Simulation summary

Formula  Symmetry  Case  Theory  Remark  Calculated band gap [eV]
PtPdSe4 (platinum palladium selenide)  P21/c, monoclinic  -0.8% uniaxial strain along [001]  PBEsol  doubtful: the k-points may have missed a band edge, or a crossing of bands  0.22
GaIn3Se3S  P3m1, trigonal  -  PBEsol+D3  -  0.39
InB2N3  Cm, monoclinic  -  GW (G₀W₀@PBE)  -  3.48
CuIn3  C2/m  -  r2SCAN  -  0.00
ZnSnN2 (zinc tin nitride)  R-3m, rhombohedral  -  PBE  -  0.74
BaMo6S8 (barium molybdenum sulfide)  R-3, rhombohedral  -1.5% biaxial strain in the (0001) plane  TPSS  -  0.00
Ru2FeSi (ruthenium iron silicide)  Fm-3m, cubic  -  WC  -  0.00
Zr-Mg compound ZrMg  P4/mmm, tetragonal  on the lattice of PdMg  WC  -  0.00
Hf3Ti2MoN6 (hafnium titanium molybdenum nitride)  Pm, monoclinic  -  LDA  -  0.00
Hf3S4Se2  P-3m1, trigonal  P-3m1 order with 33% unlike pairs  PBE+D3(BJ)  -  0.49
W2Se3Te  P3m1, trigonal  -  LDA  -  0.68
Au-In-Sn compound Au3In2Sn  C2/m, monoclinic  -  AM05  -  0.00